| compound | case | functional | remark | lowest segregation energy E_seg,min with respect to the most stable solute site in bulk Rh (negative if bound) [eV] |
|---|---|---|---|---|
| Mn at the Σ5 (001) twist grain boundary in fcc Rh | 1.38 solute atoms per nm² | RPBE | the same calculation in r2SCAN missed its lab check; the functionals disagree on the sign | -0.08 |